DFT results

| compound | symmetry | case | theory | remark | result | observed |
|---|---|---|---|---|---|---|
| Co1 Ga5 Ti1 | P4/mmm | uniaxial [001] strain of -1% | rev-vdW-DF2 | - | calculated bandgap energy 0.0 eV | - |
| Co3 Pt1 Si4 | R3 | - | GFN1-xTB (tight binding) | - | elastic constant C44 57.68 GPa | - |
| ordered Ba0.5Ca0.5ZrO3 | P4/mmm | - | CHGNet 0.3.0 (machine-learned potential) | - | average volume per atom 15 Å^3/atom | - |
| Ga2 Mn1 O4 | Fd-3m | - | vdW-DF-cx | - | calculated direct gap E_g,dir 1.039 eV | - |
| S2 W1 | - | free-standing 2D crystal, +1.5% in-plane biaxial strain | hybrid DFT (HSE06) | doubtful: the step to a band edge, which was taken from another method's bands, may not hold here | calculated bandgap energy 2.0 eV | - |
| Al1 Sb1 | P6_3/mmc | at p = 0.5 GPa | DFT-PBE | - | crystal density 5.222 g/cm³; average distance from each atom to its closest neighbor 2.872 Å; shortest Al–X distance (X any atom) 2.872 Å | Al1 Sb1 (F-43m) at ambient pressure: density 4.26 g/cm³ (300 K) |
| Ge1 Hf1 O4 | Cmmm | - | DFT-PBEsol | - | average electron effective mass 0.32 m_0 | - |
| Ni1 Pt1 V1 | Pmmm | biaxial ε_∥ = -1.5%, (001) plane | MACE-MPA-0 (machine-learned potential) | - | energy difference ΔE with respect to the unstrained lattice 8.865 meV/atom; average in-plane stress (σ_xx + σ_yy)/2 (tensile > 0) -7.279 GPa | - |
| As1 B6 N5 | R32 | - | GFN1-xTB (tight binding) | - | directional harmonic mean hole mass ⟨1/m_h*⟩⁻¹ 0.637 m_0; Hill shear modulus 79.70 GPa; VRH Young's modulus 199.9 GPa; elastic constant C11 773.3 GPa; elastic constant C12 259.1 GPa | - |
| Cr2 Cu1 K3 O8 | P-3m1 | - | DFT-PBEsol | without LO-TO splitting | ω_max(Γ) 973 cm-1 | - |
| Pb1 Sn1 Te2 | Pmn2_1 | - | rev-vdW-DF2 | - | formation energy -0.3 eV atom⁻¹ | - |
| rutile-type CaBr2 | - | +2% strain along the [110] axis, no transverse cell relaxation | DFT-PBEsol | - | total (electronic + ionic) dielectric constant 8 | - |
| SiGe | P63/mmc | - | PET-OMat-S (machine-learned potential) | - | incompressibility 59 GPa | - |
| Al2 As5 Ga4 Sb1 | P3m1 | - | MACE-MPA-0 (machine-learned potential) | - | elastic constant C44 25.23 GPa; ν_H 0.298; empirical Vickers hardness estimate 4.589 GPa; aggregate compressional wave velocity V_P 4.753 km s⁻¹; transverse wave speed c_T in a polycrystalline solid 2.549 km s⁻¹; Debye temperature from elastic constants 291.6 K | - |
| Bi1 Sb1 Se2 Te1 | - | free-standing 2D crystal, uniaxially strained by +4% along a shortest lattice vector, transverse dimensions unchanged | hybrid DFT (HSE06) | doubtful | ionization energy 6.0 eV | - |
| Al1 N1 | - | +3.6% shear, axes [0001] and [11-20] | HSE06@PBE | - | calculated direct gap E_g,dir 5.562 eV | unstrained Al1 N1 (wurtzite, P63mc): band gap 6.2 eV (300 K, direct) |
| Fe1 Ni1 O2 | C2/m | - | SevenNet-l3i5 (machine-learned potential) | doubtful: it relaxed to a cell whose proportions differ from the given one's by over 8% | average volume per atom 10 Å^3/atom | - |
| InGaP2 | P3m1 | +2.4% biaxial strain in the (0001) plane, other dimensions held | DFT-PBEsol | - | average distance from each atom to its closest neighbor 2.438 Å; shortest P–neighbor distance in the first coordination shell 2.378 Å; maximum distance from P to its first-shell neighbors 2.570 Å | - |
| O2 Si1 | C2/c | biaxial ε_∥ = -0.75%, (001) plane | Vashishta (force field) | - | energy difference ΔE with respect to the unstrained lattice 0.334 meV/atom; average in-plane stress (σ_xx + σ_yy)/2 (tensile > 0) -0.519 GPa | - |
| Co1 O6 Sc2 Sn1 | P-6m2 | - | MACE-MPA-0 (machine-learned potential) | without LO-TO splitting | ω_max(Γ) 635 cm-1 | - |
| Br12 Cs4 In1 Nb1 | R-3m | uniaxial [11-20] strain of +1.6% | PET-MAD-S 1.6 (machine-learned potential) | - | energy difference ΔE with respect to the unstrained lattice 0.215 meV/atom; tension-positive uniaxial stress 0.140 GPa | - |
| Hf2Zr5N7 | R-3m | - | DFT-PBEsol | - | density of states within about 0.4 eV of the Fermi energy 0.328 states/eV per atom | - |
| Fe2 Ni1 Pd1 | P4/mmm | biaxial ε_∥ = +3%, (001) plane | vdW-DF-C09 | - | density of states within about 0.2 eV of the Fermi energy 0.698 states/eV per atom; Fermi-surface average of v_F 4.353 10⁵ m/s; spin polarisation in the vicinity of the Fermi level -57.17 %; maximum site-projected spin moment 2.821 μ_B | - |
| Ni1 O6 Ti3 | R3 | - | DFT (LDA) | doubtful: it includes the strain energy of another functional's geometry | formation energy -2.9 eV atom⁻¹ | - |